DFT results

ordered Ga0.5Al0.5 (space group C2/m, no. 12), neutral Ga vacancy defect, 36-atom host supercell, Al-rich regime / DFT (r2SCAN) (remark: doubtful: it includes the strain energy of another functional's geometry) / defect formation enthalpy ΔH_f: 0.30 eV
Cd6TeS3Se2 (space group Cm, no. 8), neutral Cd vacancy defect (site 6 of 6), pure-element reservoirs, 36-atom supercell / DFT (r2SCAN) / defect formation enthalpy ΔH_f: 3.91 eV
Zn3SeTe2 (space group Cmc21, no. 36), neutral Te vacancy defect (site 2 of 2), pure-element reservoirs, 24-atom supercell / DFT-PBEsol (remark: doubtful: it includes the strain energy of another functional's geometry) / defect formation enthalpy ΔH_f: 3.12 eV
Sn4Ge7Si (space group P3m1, no. 156), neutral Sn vacancy defect (site 3 of 4), pure-element reservoirs, 36-atom supercell / rev-vdW-DF2 (remark: doubtful: it includes the strain energy of another functional's geometry) / defect formation enthalpy ΔH_f: 1.28 eV